Computed values

| compound | symmetry | theory | real part of the dielectric function at 633 nm | ε2 at 633 nm |
|---|---|---|---|---|
| cubic Mo₇Nb₉ | #221 | r²SCAN | -3.1 | 21 |
| orthorhombic AuSc₄SbO | #63 | r²SCAN | -2.7 | 13 |
| orthorhombic Rh₃Sc₅ | #65 | r²SCAN | -1.8 | 16 |
| orthorhombic InRh₈Sb₂ | #71 | r²SCAN | -11 | 27 |
| rhombohedral Co₃Zr₂Ge | #166 | r²SCAN | -0.40 | 23 |
| orthorhombic ordered Zr₀.₂₅Ti₀.₇₅Ru | #47 | r²SCAN | 18 | 34 |
| hexagonal Ga₂ZnMgSc₂ | #187 | r²SCAN | 0.00 | 16 |
| Hf2PtAu3 | P4mm | r²SCAN | 14 | 13 |
| hexagonal In₃Ag₂IrMg₃ | #189 | r²SCAN | -17 | 24 |
| tetragonal RhLaGe₂Si | #107 | r²SCAN | 2.8 | 22 |
| tetragonal Pd₄Ca₂As₃ | #119 | r²SCAN | -2.7 | 14 |
| triclinic iridium disulphide (IrS₂) | #2 | r²SCAN+rVV10 | 19 | 12 |
| monoclinic AlY₆Te₃Se₂ | #12 | r²SCAN+rVV10 | 0.63 | 7.6 |
| tetragonal Co₄Mn₃As | #139 | r²SCAN | 16 | 12 |
| hexagonal GaAuAg | #187 | r²SCAN | -19 | 21 |
| cubic Ni₆Nd₃Si₂ | #229 | r²SCAN | -14 | 27 |